Q: What does hybrid DFT (HSE06) give for In3AlO6 (indium aluminum oxide) (No. 36) (constrained to the Lu3AlO6 lattice) (remark: doubtful: the result may have an error that comes from the set-up or the analysis)?
A: The average In-site bond length (7 nearest neighbors) is 2.358 Å.

Task: estimate the DFT (PBEsol) result for Nb4Mn4Ni4GaSi3 (No. 215).
Answer: theoretical density 8.107 g/cc, mean distance to the closest neighbouring atom 2.518 Å, a 5.855 Å and average Si-site bond length (8 nearest neighbors) 2.528 Å

Q: What does PBEsol+D3(BJ) give for NaAgSe (Cmme) (remark: doubtful: it includes the strain energy of another functional's geometry)?
A: The ΔEf is -0.44 eV per atom.

Task: estimate the hybrid DFT (HSE06) result for Co5Al7 (Amm2) (+1.5% shear strain between [100] and [010]) (remark: doubtful: the cells may be in different spin or electronic states, so their differences needn't come from the stated change).
Answer: DOS within ~0.4 eV of EF 0.286 states/eV per atom, spin polarization near EF -24.67 % and max. atomic spin moment ms 1.627 μB

Task: estimate the DFT-LDA result for LaFeO3 (R-3c).
Answer: magnetic moment per atom 0.55 μ_B/atom
As measured, LaFeO3 (orthorhombic perovskite, Pnma) has a saturation moment per atom of 0.0088 μB (single crystal, in a saturating field, weak ferromagnetic moment of canted antiferromagnet, bulk).

Q: What does HISS give for intermetallic PdFe8Pt3 (No. 10) (remark: doubtful: the cell isn't fully relaxed)?
A: The magnetic moment per atom is 2.27 μ_B/atom.

Task: estimate the PET-OMat-S (machine-learned potential) result for intermetallic Ca2Zn4AlSn3 (No. 21).
Answer: ΔEf -0.29 eV per atom

Q: What does hybrid DFT (HSE06) give for La5Bi4As (lanthanum bismuth arsenide) (No. 71)?
A: The calculated bandgap is 0.00 eV.